DFT results

| Crystal | Space group | System | Method | Remark | Result |
|---|---|---|---|---|---|
| Y3ScAl4 | P4/mmm | Zn substituting for Al (8-fold site), 1 in 16 | HSE06 | - | average DOS within approximately ±0.4 eV of the Fermi level 0.340 states/eV per atom |
| PbSnSSe | P2/m | neutral Se-on-Sn antisite (next to 4 S and 2 Se), 32-atom cell, from the pure elements | HSE06 | doubtful: it includes the strain energy of another functional's geometry | E_form 2.59 eV |
| orthorhombic HfTi2N | Cmmm | - | MACE-MPA-0 (machine-learned potential) | - | volume 15.0 Å³/atom |
| triclinic Ti3Al7 | P-1 | - | HSE06 | - | average DOS within approximately ±0.4 eV of the Fermi level 0.345 states/eV per atom |